SrBiSbO6 (space group P-31c), at 300 K by r²SCAN => κ_L along a 8.2 W m⁻¹ K⁻¹, κ_L,b 8.2 W m⁻¹ K⁻¹, κ_L,c 3.5 W m⁻¹ K⁻¹